Computed values

crystal & space group & functional & calculated electronic band gap [eV] \\
\hline
Au$_{2}$SnSeS$_{2}$ & Cmc2$_{1}$, orthorhombic & DD-r²SCANH with spin-orbit coupling & 2.2 \\